formula	system	functional	remark	Sn at 339 eV [eV Å²]	Sn at 1017 eV [eV Å²]	Sn at 3391 eV [eV Å²]	Sn at 10174 eV [eV Å²]
isolated system of one neutral rubidium atom and one neutral thallium atom	lowest electronic state found, classical scattering by the repulsive part of the potential, Tl striking Rb at rest, by laboratory energy	scalar-relativistic r2SCAN	not checked against measurements	786	1480	2810	4610